Compound  Space group  System  Method  Result
Ge2ZrTiO8  P-42m, no. 111  -  SevenNet-l3i5+D3(BJ) (machine-learned potential)  formation energy per atom -2.3 eV/atom
ordered Sc0.6Al0.4N  R-3m, no. 166  uniaxial [11-20] strain of +0.75%  PET-OMat-S (machine-learned potential)  ΔE vs. the undeformed cell 0.629 meV/atom; σ (uniaxial, tension positive) 2.551 GPa
Sn2TiO6  C2, no. 5  -  DFT-r2SCAN  formation energy per atom -2.3 eV/atom
WO2Cl  P4/mmm  -  DFT (LDA)  average DOS within approximately ±0.2 eV of the Fermi level 0.337 states/eV per atom; average Fermi velocity 6.428 10⁵ m/s